Simulation summary

Formula & Space group & System & Functional & Remark & Result \\
\hline
AgAu5Sc6 & - & (010)-oriented film, ≈7-Å-thick layer, film plane {110} in the underlying cubic frame, outermost Au exchanged for Cu & DFT-HSE06 & doubtful & DOS within ~0.2 eV of EF 0.705 states/eV per atom \\
Pd8As2P & C2/m & (100) slab, d_slab = 13.5 Å & optB88-vdW & - & DOS within ~0.2 eV of EF 0.469 states/eV per atom \\
Ni2YbGe2 & I4/mmm & (100) slab, d_slab = 8.0 Å & rev-vdW-DF2 & doubtful & DOS within ~0.2 eV of EF 0.549 states/eV per atom \\
ZnRh2Sr & - & (11-20)-oriented film, around 11 Å in thickness, indices relative to the ordered structure's axes, outermost Rh exchanged for Co & DFT-HSE06 & - & DOS within ~0.2 eV of EF 0.290 states/eV per atom; spin polarization near EF -5.55 %; maximum atom-resolved spin moment 1.970 μ_B \\
GaCo2Ge2 & P-3m1 & (0001) slab, d_slab = 9.4 Å & DFT (LDA) & - & DOS within ~0.2 eV of EF 0.533 states/eV per atom \\
Ga4Ba3Si2 & C2/m & - & r2SCAN+D3(BJ) & - & DOS within ~0.2 eV of EF 0.417 states/eV per atom \\
AuNiPd2 & R-3m & (10-10) slab, d_slab = 4.8 Å & DFT-HSE06 & - & DOS within ~0.2 eV of EF 0.243 states/eV per atom; spin polarization near EF -7.94 %; maximum atom-resolved spin moment 1.447 μ_B \\
Pt2MgSi2 & C2/m & - & WC & - & DOS within ~0.2 eV of EF 0.274 states/eV per atom \\
CrAl3 & P63/mmc & (0001) surface, 6.8 Å film & DFT-PBEsol & - & DOS within ~0.2 eV of EF 0.654 states/eV per atom; spin polarization near EF 2.87 %; maximum atom-resolved spin moment 2.026 μ_B; magnetocrystalline anisotropy K per atom (K > 0 for an easy axis) 0.031 meV per atom; MAE per unit area of the film (positive for easy axis) 0.231 mJ/m²; orbital moment of the most magnetic element -0.005 μ_B \\
Ag4Zr & I4/m & (110) slab, d_slab = 18.5 Å & DFT-r2SCAN & - & DOS within ~0.2 eV of EF 0.350 states/eV per atom \\
Zn2Au4LaMg & R-3m & (10-10) slab, d_slab = 5.1 Å & r2SCAN+SOC & - & DOS within ~0.2 eV of EF 0.534 states/eV per atom \\
CaZnGa3 & - & (100) film, about 8 Å thick, with Sr for the outermost Ca & DFT-PBEsol & doubtful & DOS within ~0.2 eV of EF 0.488 states/eV per atom \\
Pt2Pd4In & C2/m & (100) surface, 8.6 Å film & WC & - & DOS within ~0.2 eV of EF 1.251 states/eV per atom \\
Al2WTi3C2 & P3m1 & - & DFT-PBEsol & - & DOS within ~0.2 eV of EF 0.355 states/eV per atom; G_Hill 128.6 GPa; Young's modulus (Voigt–Reuss–Hill average) 306.9 GPa; elastic stiffness coefficient c11 341.6 GPa; elastic stiffness coefficient c12 78.10 GPa; elastic stiffness coefficient c13 88.64 GPa \\
RuCrTa6 & I4/mmm & - & DFT-PBEsol & - & DOS within ~0.2 eV of EF 0.640 states/eV per atom; G_Hill 92.73 GPa; Young's modulus (Voigt–Reuss–Hill average) 245.6 GPa; elastic stiffness coefficient c11 355.6 GPa; elastic stiffness coefficient c12 185.2 GPa; elastic stiffness coefficient c13 169.2 GPa \\
Al3Zn & C2/m & - & DFT-r2SCAN & - & DOS within ~0.2 eV of EF 0.338 states/eV per atom; average electron speed at the Fermi level 11.57 10⁵ m/s; G_Hill 37.87 GPa; Young's modulus (Voigt–Reuss–Hill average) 99.79 GPa; Poisson's ratio (Voigt–Reuss–Hill average) 0.318; longitudinal sound velocity vl (polycrystalline) 6.034 km s⁻¹ \\